Q: What does r²SCAN give for Mg2PN3 (space group Cmc21) (-0.5% uniaxial strain along [001])?
A: The first-shell P bond distance (max.) is 1.691 angstrom and the avg. transverse strain ε_T is 0.132 %.

Task: estimate the r²SCAN result for YBa3 (space group Cmmm).
Answer: lowest q = 0 optical phonon frequency ν_opt (minus sign if imaginary) 23.66 cm⁻¹

Q: What does GGA-PBEsol give for RhKSe2 (space group R3m)?
A: The volume is 22.4 Å3/atom.

Q: What does GGA-PBEsol give for fluorite-type Sn2Pt (space group Fm-3m)?
A: The second-order elastic constant C44 is 23.85 GPa, the Voigt-Reuss-Hill Poisson ratio ν_VRH is 0.383, the longitudinal sound velocity v_l (polycrystalline) is 3.662 km/s, the polycrystalline transverse sound velocity is 1.595 km/s and the θ_D from the mean sound velocity is 190.3 K.

Q: What does GGA-PBEsol give for CaAu2In (space group Fm-3m)?
A: The second-order elastic constant C44 is 28.33 GPa, the Voigt-Reuss-Hill Poisson ratio ν_VRH is 0.377, the longitudinal sound velocity v_l (polycrystalline) is 3.081 km/s, the polycrystalline transverse sound velocity is 1.371 km/s and the θ_D from the mean sound velocity is 167.9 K.

Q: What does r²SCAN give for GaCu2Mn (space group Fm-3m)?
A: The volume is 12.9 Å3/atom.

Task: estimate the GGA-PBEsol result for Ta2SrBaN2Se4 (space group I4mm).
Answer: formation enthalpy -1.10 eV per atom

Task: estimate the PET-MAD-S 1.6 (machine-learned potential) result for Ca4AsSeSCl (space group I-4m2).
Answer: volume 25.3 Å3/atom